Calculated properties

Within DFT (r2SCAN), Mg14SiBi (P-6m2) is found to have a DOS at the Fermi level of 0.37 per eV per atom.
Within DFT (r2SCAN), Cs2SrPa2O7 (I4/mmm) is found to have a G of 34.1 GPa, an elastic modulus (E) of 87.5 GPa, a Poisson's ratio σ of 0.28, a density of 6.66 g/cm3, a B of 62.9 GPa and an A_U of 1.4.
Bi3TaO7 (C2221) was studied in DFT (r2SCAN), where its effective mass of electrons along the crystallographic a axis equals 0.58 m_e, its effective electron mass in the b direction equals 0.67 m_e and its electron m* (∥ c) equals 1.0 m_e.
CaSc2Pd2 (P4/mbm) was studied in DFT (r2SCAN), where its interband ε_2 at 3 eV equals 7.3 and its interband ε_2 at 5 eV equals 8.7.